Calculated properties

Formula, Symmetry, Case, lab value, Theory, Calculated band gap [eV]
Pb2SO, "Pmc21, orthorhombic", -, -, hybrid DFT (HSE06), 1.33
HfSSe, "P-3m1, trigonal", "sheet, 3-layer-thick film", -, PBE+D3(BJ), 0.60
α-dicobalt silicide, -, -, "band gap = 0 eV (metallic, no gap)", DFT (PBEsol), 0.00
SnSb2Te4, "R-3m, rhombohedral", -, -, hybrid DFT (HSE06), 0.29